Simulation summary

- m-ZrO2, Ge–Nb complex (GeZr–NbZr), charge -1, atom: Nb with 7 O at 1.92 to 2.30 Å, part of the defect: PBEsol ΔSCF on r²SCAN geometries (remark: such values missed their lab check, which had only other elements; less sure, as charge may have moved towards the hole) core-level Nb 3d binding-energy shift (relative to Nb on Zr's site at charge +1) -0.81 eV